Simulation summary

α-cristobalite SiO2(101) with 4.9 single silanols per nm², reaction O-H* + Si2Cl6 + NH3 → O-Si(SiCl3)Cl2* + NH3·HCl (first ligand exchange; SiCl3 = trichlorosilyl), 1.63 nm² cell / rev-vdW-DF2//r2SCAN+rVV10 (remark: r2SCAN+rVV10 missed its lab check on barriers; the saddle covers only part of the step) / barrier height ΔE‡ referenced to the adsorbed reactant state: 0.36 eV / E(TS) − E(separated reactants): -0.98 eV